Within HSE06 on r²SCAN geometries, a Zn atom (bonded to 4 O; 2.46 Å from the defect) at an O vacancy (charge +2; the missing O was bonded to 1 In, 1 Ga and 2 Zn; nearest metals In at 2.2 Å, Ga at 2.4 Å, Zn at 2.4 Å, Zn at 2.5 Å and In at 3.6 Å) in amorphous InGaZnO4 quenched at 270 K/ps (remark: such values missed their lab check; a learned potential made the glass) is found to have a ⁶⁷Zn C_Q of 43.3 MHz. Within RPBE on rescaled r²SCAN geometries, a free-standing 0.76 nm thick (100) film of elemental rhodium in Fm-3m, no. 225 (4 atomic layers thick, top surface covered by an ordered oxygen overlayer at 6.9 atoms nm⁻², T = 300 K, current ∥ [001]) (remark: not checked against measurements) is found to have a Sharvin conductance per unit width of 14.2 G₀/nm, a ballistic conductance per unit cross-sectional area of 1.43 ×10¹⁵ S/m², a bulk-normalized ballistic conductance per area of 0.615 and a fraction of bulk conductivity at the same constant scattering time of 0.347. HCOOH(ads) → CHOH(ads) + O(ads) on Mo(110) at a PhEt precoverage of 1.7 nm⁻² (1.75 nm² cell, PhEt: ethylbenzene) was studied in harmonic transition-state theory on optB88-vdW//rev-vdW-DF2 (remark: the same calculation in rev-vdW-DF2 missed its lab check on clean surfaces' barriers; the search may have missed a lower arrangement of the layer), where its log10 of the forward rate constant in s⁻¹ at 200 °C equals 7.9, its log10 of the forward rate constant in s⁻¹ at 300 °C equals 8.8, its log10 of the forward rate constant in s⁻¹ at 400 °C equals 9.5 and its log10 of the site-normalized backward rate constant in s⁻¹ at unit coverages, 300 °C equals -1.3. Within DD-PBE0 on HSE06 geometries, a vacancy–vacancy defect pair (V_Hf–V_O) in monoclinic hafnium(IV) oxide (charge -3, spin 1/2, on the O site with 3 Hf at a mean 2.08 Å, about C1 symmetry, nucleus: Hf with 7 O at 2.05 to 2.25 Å, 3.37 Å from the atom with the most spin) is found to have a site spin magnetisation (Voronoi-cell integration) of 0.009 electrons. the gas-phase dissociation AlCl(NEtMe) → Al(NEtMe) + Cl was studied in B2GP-PLYP-D3(BJ)//ωB97X-D3(BJ) (remark: not checked against measurements), where its D_0 equals 3.33 eV. NiAl (CsCl prototype), Σ3 (111)[1-10] symmetric tilt grain boundary, Al on Ni site (interface area per antisite atom A = 0.57 nm²) was studied in r2SCAN meta-GGA (remark: not checked against measurements), where its ΔE_seg for the lowest-energy segregation site, bulk NiAl substitutional reference (negative = attractive) equals -0.70 eV. the reaction GeH3Cl(g) + e⁻ → GeH2Cl⁻(g) + H(g) was studied in ωB97M-V//ωB97X-D3(BJ) (remark: not checked against measurements), where its thermochemical threshold E_th(0 K) equals 1.14 eV. Within RPBE ΔSCF on r²SCAN+rVV10 geometries, a C atom (in C2H7NSi; bonded to 3 H and N; one of 2 alike) of reacted SiH3(NMe2) (split into C2H7NSi (on Al and Ru) and 2 × H (on Ru)) on clean RuAl(110) slab (adsorbed at a surface density of 1.00 × 10¹⁴ per cm²) (remark: its lab check passed, but had no case like this; other products may be lower) is found to have a C 1s core-electron binding energy (CEBE) from E_F on a scale anchored to one measured line of 285.29 eV.